First-principles data

compound, space group, system, functional, remark, theoretical bandgap [eV], experiment
PdNa2H4, "I4/mmm, No. 139", -, WC, -, 2.04, -
GaAuTe2, "I-42d, No. 122", -, r²SCAN+SOC, doubtful: so small a gap may close between the k-points, 0.03, -
Y6P3TeS2, "C2/m, No. 12", +1.12% [100]/[010] shear strain, HSE06, -, 0.00, -
AlWO4, "Cmmm, No. 65", -, r²SCAN-L, -, 0.00, -
CuMoCo, "P4/nmm, No. 129", -, AM05, -, 0.00, -
Ba3Sr4O7, Immm, -, DSH, -, 5.36, -
Rb4HCl3, "Cmmm, No. 65", -, TASK, -, 6.55, -
α-Ta2C, P-3m1, +2.4% shear strain between [11-20] and [1-100], r²SCAN, -, 0.00, "unstrained Ta2C (P-3m1): band gap = 0 eV (a metal, no gap)"